compound; symmetry; case; theory; cell volume per atom [Å3/atom]
tetragonal Pd2BaP2; No. 123; -; r²SCAN+rVV10; 20.6
triclinic MoW2O2Br11; No. 2; -; r²SCAN+rVV10; 28.1
trigonal LiCoC2O6; No. 163; spin-restricted; r2SCAN meta-GGA; 8.7
orthorhombic Os3Ni2Hf3B2; No. 55; -; r2SCAN meta-GGA; 13.5